Simulation summary

CH3CH2OH* → CH3CHOH* + H* on Ir(111) already carrying 7.8 × 10¹⁴ Cl adatoms/cm², in-plane cell area 1.03 nm²
functional: r2SCAN+rVV10//rev-vdW-DF2
remark: the same calculation in rev-vdW-DF2 missed its lab check on clean surfaces' barriers; the search may have missed a lower arrangement of the layer; the barrier may be too low, as DFT didn't follow the whole path
reverse barrier height, E_b,rev, from products at infinite separation on the surface: 0.29 eV
energy of the activated complex relative to the reactant in the gas phase: 0.25 eV

surface step Si2H6* + I* → SiH3SiH2* + HI* on the Si-terminated Mo3Si(110) surface carrying 5.9 preadsorbed I per nm², in-plane cell area 1.35 nm²
functional: rev-vdW-DF2
remark: this method missed its lab check on clean surfaces' barriers; the barrier may be too high, as the path starts above the reactants' lowest state; the layer rearranges into a higher form than its reference, and a lower one may exist
reverse barrier height, E_b,rev, from products at infinite separation on the surface: 1.20 eV

SiH4(ads) → SiH3(ads) + H(ads) on NbSi2(10-12) (Si termination, Nb precoverage 16.9 nm⁻²), in-plane cell area 1.53 nm²
functional: optB88-vdW//rev-vdW-DF2
remark: the same calculation in rev-vdW-DF2 missed its lab check on clean surfaces' barriers; the surface itself rearranges; the layer rearranges into a lower form than its reference; an adsorbed state may be short-lived; counts from the reactant's rearranged layer; the layer is metastable
reverse barrier height, E_b,rev, from products at infinite separation on the surface: 0.72 eV

reaction Si2H6* → SiH3SiH2* + H* on Si-terminated NiSi2(111) precovered with 1.7 PF3 per nm², in-plane cell area 1.15 nm²
functional: optB88-vdW//rev-vdW-DF2
remark: the same calculation in rev-vdW-DF2 missed its lab check on clean surfaces' barriers; an adsorbed state may be short-lived
reverse barrier height, E_b,rev, from products at infinite separation on the surface: 1.43 eV

reaction CH4* → CH3* + H* on Si-terminated tetragonal MoSi2(112) precovered with 6.5 CH3 per nm², in-plane cell area 1.24 nm²
functional: rev-vdW-DF2
remark: this method missed its lab check on clean surfaces' barriers; the surface itself rearranges; the layer rearranges into a higher form than its reference, and a lower one may exist; an adsorbed state may be short-lived; the layer has a lower arrangement that the search missed; may include a further rebuilding of the surface
reverse barrier height, E_b,rev, from products at infinite separation on the surface: 1.27 eV

CH3CH2OH* dissociation to CH2CH2OH* and H* on the Ru(0001) surface at a Cp precoverage of 1.9 nm⁻², in-plane cell area 1.59 nm²
functional: RPBE//rev-vdW-DF2
reverse barrier height, E_b,rev, from products at infinite separation on the surface: 0.88 eV

the reaction N2O* → N2* + O* on Mo(110) precovered with 2.3 (Cp) per nm², 1.75 nm² cell
functional: rev-vdW-DF2
remark: this method missed its lab check on clean surfaces' barriers
reverse barrier height, E_b,rev, from products at infinite separation on the surface: 2.96 eV
energy of the activated complex relative to the reactant in the gas phase: -3.23 eV

reaction Si2H6* → 2 SiH3* on Co/Si-terminated CoSi(100) precovered with 3.4 CH2CHCH2 per nm², in-plane cell area 1.17 nm²
functional: RPBE//rev-vdW-DF2
remark: the layer rearranges into a higher form than its reference, and a lower one may exist; only an estimate, as no saddle converged
reverse barrier height, E_b,rev, from products at infinite separation on the surface: 1.01 eV
energy of the activated complex relative to the reactant in the gas phase: 1.19 eV
transition-state destabilisation relative to the clean surface, both energies referenced to the gas (positive = less stable): 1.90 eV

reaction SiF* → F* + Si* on Si-terminated tetragonal WSi2(112) precovered with 4.8 Cl per nm², in-plane cell area 1.24 nm²
functional: optB88-vdW//rev-vdW-DF2
remark: the same calculation in rev-vdW-DF2 missed its lab check on clean surfaces' barriers; the surface itself rearranges; the layer rearranges into a higher form than its reference, and a lower one may exist
reverse barrier height, E_b,rev, from products at infinite separation on the surface: 1.34 eV

reaction Si3H8* → SiH3SiHSiH3* + H* on Si-terminated CoSi2(111) precovered with 2.7 Me-amd per nm², 1.49 nm² cell, Me-amd: N,N'-dimethylacetamidinate
functional: RPBE//rev-vdW-DF2
remark: the layer rearranges into a lower form than its reference; the layer has a lower arrangement that the search missed; the surface itself rearranges; the layer rearranges into a higher form than its reference, and a lower one may exist
reverse barrier height, E_b,rev, from products at infinite separation on the surface: 0.23 eV

SiH3CH3(ads) → SiH2CH3(ads) + H(ads) on TaSi2(10-12) (Si termination, Si precoverage 11.8 nm⁻²), in-plane cell area 1.53 nm²
functional: RPBE//rev-vdW-DF2
reverse barrier height, E_b,rev, from products at infinite separation on the surface: 1.77 eV
energy of the activated complex relative to the reactant in the gas phase: 0.76 eV

SiH3Cl* → SiH3* + Cl* step on Ni/Si-terminated NiSi(111) carrying 1.3 preadsorbed N,N'-diisopropylacetamidinate (iPr-amd) ligands per nm², 1.54 nm² cell, iPr-amd: N,N'-diisopropylacetamidinate
functional: RPBE//rev-vdW-DF2
remark: only an estimate, as no saddle converged
reverse barrier height, E_b,rev, from products at infinite separation on the surface: 1.77 eV
energy of the activated complex relative to the reactant in the gas phase: 1.06 eV

reaction SiH2I2* → SiHI2* + H* on Ru/Si-terminated CsCl-type RuSi(110) precovered with 7.2 Cl per nm², in-plane cell area 0.97 nm²
functional: r2SCAN+rVV10//rev-vdW-DF2
remark: the same calculation in rev-vdW-DF2 missed its lab check on clean surfaces' barriers; the layer rearranges into a higher form than its reference, and a lower one may exist; the surface itself rearranges
reverse barrier height, E_b,rev, from products at infinite separation on the surface: 1.03 eV

the reaction SiH3Cl* → SiH3* + Cl* on Si-terminated PtSi(011) (axes b < a < c) precovered with 3.8 CH2CHCH2 per nm², 1.58 nm² cell
functional: RPBE//rev-vdW-DF2
remark: the barrier may be too high, as the path starts above the reactants' lowest state
reverse barrier height, E_b,rev, from products at infinite separation on the surface: 2.25 eV
energy of the activated complex relative to the reactant in the gas phase: 1.72 eV
transition-state destabilisation relative to the clean surface, both energies referenced to the gas (positive = less stable): 0.83 eV

reaction Ni(CO)* → Ni* + CO* on Ni-terminated δ-Ni2Si(100) (axes b < a < c) precovered with 15.3 Si per nm², in-plane cell area 1.05 nm²
functional: rev-vdW-DF2
remark: this method missed its lab check on clean surfaces' barriers; the surface itself rearranges; the barrier may be far too high, as the path may not begin at the reactant's lowest pose
reverse barrier height, E_b,rev, from products at infinite separation on the surface: 0.25 eV

elementary step *H2O2 → 2 *OH on Rh(111) in the presence of 9.9 preadsorbed CO species per nm², in-plane cell area 1.01 nm²
functional: RPBE//rev-vdW-DF2
reverse barrier height, E_b,rev, from products at infinite separation on the surface: 2.13 eV